{"compound": "GaBeNS", "space_group": "R3m, no. 160", "method": "hybrid DFT (HSE06)", "remark": "or more", "least vertical distance from the electrons' band to the next, near its edge, in HSE06 [eV]": 3}
{"compound": "CdSrO2", "space_group": "R-3m, no. 166", "method": "hybrid DFT (HSE06)", "remark": "or more", "least vertical distance from the electrons' band to the next, near its edge, in HSE06 [eV]": 3}